{"formula": "BeZnGe2N4", "sg": "I-4", "case": "at 1.5 GPa", "xc": "r2SCAN+D3(BJ)+SOC", "theoretical min. direct gap [eV]": 3.010}